In2Ga3BN6 [P-6]
functional: LDA
hole effective mass m_h* harmonically averaged over directions: 2.181 m₀

MnNiTi2O6 [R3]
functional: rev-vdW-DF2
largest on-site spin moment: 4.189 Bohr magnetons

TiNiSi [P4/nmm], (100)-oriented surface, 9.0 Å thick
functional: LDA
electronic density of states near the Fermi level (within about 0.2 eV): 0.940 states/eV per atom

CdI2-type MgBr2, at a (0001) biaxial strain of -0.5%
functional: HSE06+D3(BJ)
calculated largest eigenvalue gap in the neighborhood of the Fermi level: 5.720 eV
calculated highest occupied to lowest unoccupied eigenvalue gap: 5.720 eV
experimental value: unstrained MgBr2 (P-3m1): band gap 8.2 eV

Mg3NiF8 [P2/m], point defect O_F (site 2 of 4), 6.25% O doping
functional: PBEsol
M_tot per cell: 5 Bohr magnetons
largest on-site spin moment: 1.747 Bohr magnetons

fluorite-type Al2Cu, (110)-oriented surface, 12.2 Å thick
functional: PBEsol+D3
work function Φ: 4.55 eV

Zr4CN3 [C2/m], (010)-oriented surface, 4.9 Å thick
functional: r2SCAN
remark: doubtful: it includes the strain energy of another functional's geometry
specific surface energy: 3.13 J m-2

Ti5NiBSi2 [Amm2]
functional: PBEsol
electronic density of states near the Fermi level (within about 0.4 eV): 0.925 states/eV per atom
formation energy referenced to the P-62m phases of Ti6BSi2 and Ni6BSi2: -1.464 meV/atom

Al2SeS [R3m], nanosheet, 1L
functional: PBE+D3
remark: doubtful
ionization potential (IP): 6.11 eV

K4HfCS6 [Imm2], (010) surface, 11.3 Å film
functional: PBEsol
specific surface energy: 0.22 J m-2

CsCNS [Pnma], (100)-oriented surface, 7.9 Å thick
functional: PBEsol
E_vac − E_CBM: 1.29 eV

VNbO4 [P-42_1m], (100)-oriented surface, 7.0 Å thick
functional: PBEsol
specific surface energy: 1.07 J m-2